non-crystalline In-Ga oxide of metal composition In:Ga = 2:1, In atom (bonded to 6 O; 3.26 Å from the defect) at an O vacancy with one H 4.1 Å away (charge -1; as H on metal; the missing O was bonded to 1 In and 2 Ga; the metals nearest to the vacant site are In at 1.6 Å, In at 1.6 Å, In at 2.9 Å, In at 3.2 Å and Ga at 3.5 Å) | LAK on r2SCAN geometries (remark: such values missed their lab check, which had only other elements; a learned potential made the glass; metals trap two of the electrons, and in HSE06 such forms are almost never as stable as charge +1) | ¹¹⁵In NMR quadrupolar coupling parameter C_Q 242 MHz
bare (0001) surface of α-Al<sub>2</sub>O<sub>3</sub>, surface O atom (bonded to 3 Al, and to Si of the adsorbate; level with the adsorbate-free surface's top heavy atom; one of 3 alike) beside reacted SiCl2 (split into Si (on O) and 2 × Cl (on Al)), coverage 0.73 per nm² | r2SCAN on r2SCAN+rVV10 geometries (remark: other products may be lower) | Bader charge on O in the ground state -1.69 e | Q<sub>Bader</sub> of O (final state, incl. core-hole charge) -1.00 e | range of initial-state O 1s core-level shifts among like atoms (max − min) 0.21 eV
amorphous phase of As<sub>2</sub>Se<sub>3</sub>, reaction Se-Se + H2 → Se-H + H-Se of one molecule with one Se-Se bond, at one 2.37 Å bond picked for a low transition state, with the attacked Se bonded to 1 Se and 1 As, and the leaving Se to 1 Se and 1 As at an angle of 86° to the bond | r2SCAN+rVV10 (remark: a learned potential made the glass; other bonds change too) | ΔE<sub>ZPE</sub> at the TS (vs. free gas + empty glass) 0.07 eV
Ge, titanium on a lattice site | HSE06 (remark: an unsure finite-size correction; this method missed its lab check on levels) | ZPL energy for hole capture by the -1 charge state 0.40 eV | relaxation energy for hole capture in charge state -1 0.05 eV | emission peak energy for radiative hole capture in charge state -1 0.35 eV | emission FWHM at 300 K for hole capture in charge state -1 0.13 eV
wz-AlN containing Mg and Zr at overall cation-site fractions of 12.5% and 12.5%, with the dopants filling consecutive (0001) cation layers in turn, stress-free, Al36Mg6Zr6N48 cell, uniform polarization reversal through the layered hexagonal structure | r2SCAN (remark: the same calculation in r2SCAN+rVV10 missed its lab check; real films switch at far lower fields) | homogeneous-switching coercive field from the path's steepest slope, forward 26.7 MV/cm | ideal coercive field from the steepest point of the switching energy profile, backward 26.7 MV/cm
amorphous SiO<sub>2</sub> slab bearing 4.1 OH per square nanometer of surface, band of the Si-O stretch of OH bonded to Si (the lower in wavenumber of 2 such; one mode per cell) at the reacting site before the step O-H* + O-Hf(NEtMe)3* → (O)2Hf(NEtMe)2* + HNEtMe (earlier: Hf(NEtMe)4 binds at O-H and loses NEtMe as HNEtMe), 1.5 nm² cell | r2SCAN+rVV10 (remark: one small patch, and a learned potential made the glass) | mean length of the bonds involved in the stretch 1.630 Å | Cartesian harmonic force constant k coupling the two atoms along their bond 26.0 eV/Å²
Mg3CdTe4 [P-43m], Ge on Te's site, an ordered alloy | r2SCAN+rVV10 with HSE06 band edges (remark: spin-orbit coupling matters here, and is left out; a charge may not be stable; an unsure finite-size correction; the host's gap may be too narrow) | (2+/4+) thermodynamic transition level above the valence band edge 0.26 eV | (2+/4+) thermodynamic transition level below the conduction band edge 2.49 eV
GaInO<sub>4</sub>Zn [P2/m], aluminum at the gallium position next to a gallium vacancy defect, with its cations ordered, net spin 1 μB at charge 0 and 0 μB at charge -1 | HISS (remark: one charge is never the lowest (negative U); such values missed their lab check) | E<sub>abs</sub> for electron photoemission to the conduction band from q = -1 (vertical) 3.19 eV | E<sub>em</sub> for hole capture at q = -1 (vertical, if radiative) 0.85 eV
amorphous phase of La<sub>2</sub>Si<sub>2</sub>O<sub>7</sub>, reaction Si-O + H2 → Si-H + H-O of one molecule with one Si-O bond, at one 1.63 Å bond picked for a low transition state, with the attacked Si bonded to 4 O, and the leaving O to 1 Si and 2 La at angles of 99° and 124° to the bond | PBE0-D3(BJ) on r2SCAN+rVV10 geometries (remark: a learned potential made the glass; the highest of 2 saddles; a higher saddle may lie on the way) | calculated E<sub>g</sub>(Γ) at the transition state 5.51 eV
isolated Sb adatom on Nb(110) | r2SCAN+rVV10 (remark: this method missed its lab check on barriers) | surface migration energy by the hopping mechanism, easiest direction 0.376 eV
MoH2(EtCp)2 adsorbed on Mo(110) precovered with 9.1 O per nm², 1.75 nm² cell | optB88-vdW//rev-vdW-DF2 (remark: the same calculation in rev-vdW-DF2 missed its lab check on clean surfaces; an adsorbate's ring lies on the surface, and has nearly left its metal; it may split as it lands) | E<sub>ads</sub> − E<sub>ads</sub>(clean surface), positive if weaker 1.21 eV
amorphous In-Ga-Zn oxide (In:Ga:Zn = 2:3:1), O atom (bonded to 1 In and 2 Ga at 1.84 to 2.11 Å) (the lower in coupling of 2 such), defect-free, quenched sample 6 | LAK on r2SCAN geometries (remark: such values missed their lab check; a learned potential made the glass) | ¹⁷O QCC (C_Q) 3.80 MHz
a Ge vacancy near the interface of HfO2 on Ge(001), 7.5 Å into the Ge from interface 1, the upper (001) face of Ge against HfO2, at a site bonded to 4 Ge | HSE06 (remark: one site in one model; this method missed its lab check) | Fermi-contact term A<sub>iso</sub> for Ge-73, atom of highest spin density, q = -1 -135.3 MHz
Al-doped MgZnO<sub>2</sub> (Pmc2₁), 12.5% Al_Zn, 2.6×10²¹ cm⁻³, ordered alloy, periodic array of neutral dopants, at the undoped r2SCAN lattice, no spin-orbit coupling | HSE06 on r2SCAN geometries (remark: this method missed its lab check) | calculated change in E<sub>g</sub> with doping (host-like valence edge to host-like conduction edge) -0.234 eV
sinoite (N<sub>2</sub>OSi<sub>2</sub>), aluminum at the silicon position next to aluminum at the silicon position, charge -1, spin 1/2, about C1 symmetry, nucleus: O with 2 Si at 1.62 to 1.63 Å, 2.71 Å from the atom with the most spin | DD-PBE0 on HSE06 geometries | a<sub>iso</sub>(¹⁷O) -4.88 MHz | uniaxial hyperfine constant b of the oxygen-17 nucleus (A∥ = a + 2b) -4.42 MHz | ¹⁷O quadrupole coupling constant -5.31 MHz | local spin population from Voronoi analysis 0.023 electrons
perovskite BaTiO3 with 2 K for Ba and 2 Ta for Ti in 8 formula units, one quasi-random cell, stress-free, space group Cm | r2SCAN+rVV10 (remark: not checked against measurements) | fractional contribution of oxygen to the valence band edge 0.99 | Ti weight at the conduction band minimum (CBM) 0.57 | Ta weight at the conduction band minimum (CBM) 0.33 | O weight at the conduction band minimum (CBM) 0.09
N3≡Ga• dangling bond near the SiO<sub>2</sub>/Al<sub>0.25</sub>Ga<sub>0.75</sub>N polar-face interfaces, 0.6 Å into the Al0.25Ga0.75N from interface 1, the metal face, (0001), of Al0.25Ga0.75N against SiO2, total charge 0, reaction: among the atoms of Ga-H + HCl, a step that breaks Ga-O, Ga-H and Cl-H and forms Al-Cl and H-H | HSE06 (remark: one path at one site in one model; a more direct path may be much lower; an end point may not be fully relaxed; may include a change elsewhere in the stack; more than one step, with one saddle converged; the path dips below its end; not checked against measurements) | reverse barrier 1.42 eV
gas-phase protolysis Cu(dmap)2 + N2H4 → Cu(NH2NH)(dmap) + Hdmap, Hdmap: 1-dimethylamino-2-propanol, dmap: 1-dimethylamino-2-propoxide | ωB97X-D3(BJ) | Δ<sub>r</sub>S(298 K, 1 bar) 49.5 J/(mol K) | reaction zero-point energy change ΔE<sub>ZPE</sub> -5.2 kJ mol⁻¹
an N vacancy near the interface of Si3N4 on GaN(1-100), 4.4 Å into the GaN from interface 2, at a site bonded to 4 Ga | HSE06 (remark: one site in one model) | net spin magnetic moment in charge state -1 0.00 Bohr magnetons | closest Ga–Ga distance across the vacancy at charge -1 2.70 Å
zincblende CSi, cobalt at the silicon position, 3C polytype, charge 0, spin 1/2, about Cs symmetry, nucleus: C with 3 Si at 1.87 to 1.90 Å and 1 Co at 1.93 Å, 1.93 Å from the atom with the most spin, mean of 2 alike | r2SCAN on HSE06 geometries | local spin population from Voronoi analysis -0.025 electrons
the reaction SiH3N(C(CH3)(NCH3))(CH3)* → Me-amd* + SiH3* on Ni(111), Me-amd: N,N'-dimethylacetamidinate | harmonic transition-state theory on rev-vdW-DF2 (remark: this method missed its lab check on barriers; it probably has a faster way to split; only an estimate, as no saddle converged; a reactant or product has no intact minimum) | log10 k<sub>b</sub> (s⁻¹ per site, unit coverages) at 300 °C -7.7
Si dangling bond back-bonded to three Si atoms near the HfO<sub>2</sub>/Si(001) interface, 0.6 Å into the Si from interface 1, the upper (001) face of Si against HfO2, total charge 0, reaction: Si• + HCl → Si-Cl + H | r2SCAN+rVV10 (remark: one path at one site in one model; the bonds that change differ from those named; the released atom ends up bonded, not free; not checked against measurements) | energy of the initial state with respect to the neutral dangling bond plus free HCl 0.76 eV | FS energy referenced to the separated reactants, neutral dangling bond and gas-phase HCl -0.65 eV
unmodified tungsten (110), ordered monolayer of the phosphonic acid C11H23O3P (R-PO(OH)2 → RPO3H* + ½ H2, R = undec-10-enyl), 4.04 molecules per nm², 2 per cell | BEEF-vdW on rev-vdW-DF2 geometries (remark: not checked against measurements) | grafting energy per molecule from the vapour onto the ungrafted surface (favourable when negative) -2.89 eV | surface work function prior to functionalisation 5.07 eV
adsorbed SiCl<sub>4</sub> on Si-terminated NbSi<sub>2</sub>(10-12) carrying 6.5 pre-adsorbed Br per nm², 1.53 nm² cell | r2SCAN+rVV10//rev-vdW-DF2 (remark: the same calculation in rev-vdW-DF2 missed its lab check on clean surfaces; the surface itself rearranges) | adsorption energy, with more negative values meaning stronger binding -0.38 eV | E<sub>ads</sub> − E<sub>ads</sub>(clean surface), positive if weaker 0.03 eV